monoclinic TiW3Ge8 [Pm, monoclinic]
functional: PBEsol
near-Fermi-level density of states (DOS, window half-width ≈ 0.4 eV): 0.330 states/eV per atom

YAuSn [P63mc], Cd substituting for Au, 16.7% Cd
functional: PBEsol
near-Fermi-level density of states (DOS, window half-width ≈ 0.4 eV): 0.309 states/eV per atom

monoclinic PdTiMoS6 [Cm, monoclinic]
functional: optB88-vdW
near-Fermi-level density of states (DOS, window half-width ≈ 0.4 eV): 0.240 states/eV per atom

trigonal TaSn4S10 [P-3m1, trigonal], neutral V_S (site 3 of 5), 45-site supercell
functional: optB88-vdW
near-Fermi-level density of states (DOS, window half-width ≈ 0.4 eV): 0.275 states/eV per atom

tetragonal Cu4InAu3Sn4 [P4mm, tetragonal]
functional: PBE+D3(BJ)
near-Fermi-level density of states (DOS, window half-width ≈ 0.4 eV): 0.337 states/eV per atom

Ti6Ni16Ge7 [Fm-3m], Hf substituting for Ti, 1 in 6
functional: AM05
near-Fermi-level density of states (DOS, window half-width ≈ 0.4 eV): 0.697 states/eV per atom

delafossite PdCoO2, neutral V_Co, 28-site supercell
functional: PBE
remark: doubtful: the average over energy may be far from the value at the Fermi level itself, and can even change the other way
near-Fermi-level density of states (DOS, window half-width ≈ 0.4 eV): 0.543 states/eV per atom

trigonal Ga2AsSb [P3m1, trigonal]
functional: optB88-vdW
near-Fermi-level density of states (DOS, window half-width ≈ 0.4 eV): 0.051 states/eV per atom

monoclinic Be2Si2AsP3 [Pm, monoclinic]
functional: vdW-DF-cx
near-Fermi-level density of states (DOS, window half-width ≈ 0.4 eV): 0.072 states/eV per atom
mixing energy relative to BeSiP2 and BeSiAs2 in the R3m structure: 13.88 meV atom⁻¹

monoclinic Pt4GeSi3 [Pm, monoclinic]
functional: LDA
near-Fermi-level density of states (DOS, window half-width ≈ 0.4 eV): 0.246 states/eV per atom

ZnHgB4C2Si2 [Pm]
functional: LDA
near-Fermi-level density of states (DOS, window half-width ≈ 0.4 eV): 0.122 states/eV per atom

AlB2-type HfB2 [P6/mmm, hexagonal], O_B, 1 of 16 replaced
functional: PBEsol
near-Fermi-level density of states (DOS, window half-width ≈ 0.4 eV): 0.166 states/eV per atom

rhombohedral CoNiSi4 [R-3m, rhombohedral], neutral Co_Si (10-fold site), 24-site supercell
functional: revTPSS
near-Fermi-level density of states (DOS, window half-width ≈ 0.4 eV): 0.341 states/eV per atom
spin polarization P close to the Fermi level: -9.16 %
total spin moment per cell: 2.115 μB
largest atomic spin magnetic moment: 1.459 μB

tetragonal RhCuAl4 [I422, tetragonal], neutral Al_Cu, 24-site supercell
functional: PBEsol
near-Fermi-level density of states (DOS, window half-width ≈ 0.4 eV): 0.426 states/eV per atom

trigonal HfTaAlC [P-3m1, trigonal], neutral V_Hf, 32-site supercell
functional: PBE
near-Fermi-level density of states (DOS, window half-width ≈ 0.4 eV): 0.457 states/eV per atom

trigonal TaNb2Ru9 [P-3m1, trigonal]
functional: PBE
near-Fermi-level density of states (DOS, window half-width ≈ 0.4 eV): 1.098 states/eV per atom

tetragonal MgY2Ge2 [P4/mbm, tetragonal]
functional: r2SCAN
near-Fermi-level density of states (DOS, window half-width ≈ 0.4 eV): 0.255 states/eV per atom

trigonal NbMoSe3S [P3m1, trigonal]
functional: PBE+D3(BJ)
near-Fermi-level density of states (DOS, window half-width ≈ 0.4 eV): 0.415 states/eV per atom

orthorhombic Nb3Al5 [Pmmm, orthorhombic], Hg_Al (site 1 of 4), 1 of 20 replaced
functional: PBEsol
near-Fermi-level density of states (DOS, window half-width ≈ 0.4 eV): 0.511 states/eV per atom

Rh2Sn [Pnma], In substituting for Sn, 12.5% In
functional: PBE
near-Fermi-level density of states (DOS, window half-width ≈ 0.4 eV): 0.736 states/eV per atom

tetragonal TiWAl6 [P4/mmm, tetragonal], neutral Ti_W, 32-site supercell
functional: SCAN
near-Fermi-level density of states (DOS, window half-width ≈ 0.4 eV): 0.294 states/eV per atom

ThPd4Al8 [C2/m], Ag substituting for Pd, 1 in 8
functional: r2SCAN
near-Fermi-level density of states (DOS, window half-width ≈ 0.4 eV): 0.306 states/eV per atom

SnGe [P3m1]
functional: r2SCAN+rVV10
near-Fermi-level density of states (DOS, window half-width ≈ 0.4 eV): 0.118 states/eV per atom

rocksalt VC [Fm-3m, cubic]
functional: PBE
near-Fermi-level density of states (DOS, window half-width ≈ 0.4 eV): 0.568 states/eV per atom

ζ′-Au5Sn
functional: PBE+D3(BJ)
remark: doubtful
near-Fermi-level density of states (DOS, window half-width ≈ 0.4 eV): 0.248 states/eV per atom

trigonal K2Pb7 [P-3m1, trigonal]
functional: PBE
near-Fermi-level density of states (DOS, window half-width ≈ 0.4 eV): 0.529 states/eV per atom

tetragonal Ni3O4 [I4_1/amd, tetragonal]
functional: PBEsol
remark: doubtful
near-Fermi-level density of states (DOS, window half-width ≈ 0.4 eV): 0.508 states/eV per atom
largest atomic spin magnetic moment: 1.020 μB

cubic Au [Fm-3m, cubic], neutral O_i, 27-site supercell
functional: PBEsol
remark: doubtful
near-Fermi-level density of states (DOS, window half-width ≈ 0.4 eV): 0.243 states/eV per atom

rhombohedral Ti2CN [R-3m, rhombohedral]
functional: LDA
near-Fermi-level density of states (DOS, window half-width ≈ 0.4 eV): 0.326 states/eV per atom

tetragonal FeNiB2 [I-4m2, tetragonal]
functional: PBEsol
near-Fermi-level density of states (DOS, window half-width ≈ 0.4 eV): 0.549 states/eV per atom
spin polarization P close to the Fermi level: -40.42 %
largest atomic spin magnetic moment: 0.924 μB

tetragonal NaZnSb [P4/nmm, tetragonal]
functional: PBEsol
remark: doubtful
near-Fermi-level density of states (DOS, window half-width ≈ 0.4 eV): 0.114 states/eV per atom

rocksalt YAs [Fm-3m, cubic], neutral Li_i, 32-site supercell
functional: AM05
near-Fermi-level density of states (DOS, window half-width ≈ 0.4 eV): 0.139 states/eV per atom